At the B2GP-PLYP-D3(BJ)//ωB97X-D3(BJ) level, gaseous PO2 (name: phosphorus dioxide) (remark: not checked against measurements) shows a vertical ionization energy of 11.49 eV, an adiabatic ionization energy of 10.73 eV, a vertical electron affinity of 2.95 eV, an adiabatic electron affinity of 3.31 eV and an anion vertical detachment energy of 3.57 eV.

According to ωB97M-V//ωB97X-D3(BJ), gaseous SiFClBr2 (name: dibromochlorofluorosilane) has a vertical ionization energy of 11.14 eV and an adiabatic ionization energy of 10.66 eV.

At the CCSD(T)//ωB97X-D3(BJ) level, gaseous OsF3 (name: osmium trifluoride) (remark: not checked against measurements) shows a vertical ionization energy of 10.37 eV, an adiabatic ionization energy of 9.77 eV, a vertical electron affinity of 2.27 eV and an adiabatic electron affinity of 2.75 eV.

At the ωB97M-V//ωB97X-D3(BJ) level, gaseous c-C4H2F6 (name: 1,1,2,2,3,3-hexafluorocyclobutane) (remark: probably too low, as the hole spreads too widely) shows a vertical ionization energy of 11.90 eV.

According to PBE0-D3(BJ)//ωB97X-D3(BJ), gaseous CF3CHF (name: 1,2,2,2-tetrafluoroethyl radical) (remark: not checked against measurements) has a vertical ionization energy of 10.44 eV, a vertical electron affinity of 0.52 eV and an anion vertical detachment energy of 2.21 eV.

At the r²SCAN-D4//ωB97X-D3(BJ) level, gaseous GaH2(SMe) (name: dihydrido(methanethiolato)gallium) (remark: not checked against measurements) shows a vertical ionization energy of 9.21 eV, an adiabatic ionization energy of 8.79 eV, an adiabatic electron affinity of 0.50 eV and an anion vertical detachment energy of 1.32 eV.

At the r²SCAN-D4//ωB97X-D3(BJ) level, gaseous Si(tBu)F2 (name: (tert-butyl)difluorosilicon) (remark: not checked against measurements) shows a vertical ionization energy of 8.33 eV, an adiabatic ionization energy of 7.39 eV, a vertical electron affinity of 0.85 eV and an anion vertical detachment energy of 2.03 eV.

At the r²SCAN-D4//ωB97X-D3(BJ) level, gaseous Ru(CO)(PF3) (name: carbonyl(trifluorophosphine)ruthenium) (remark: not checked against measurements; a ground state's spin is unsure) shows a vertical ionization energy of 7.58 eV, an adiabatic ionization energy of 7.36 eV, a vertical electron affinity of 1.19 eV and an adiabatic electron affinity of 1.71 eV.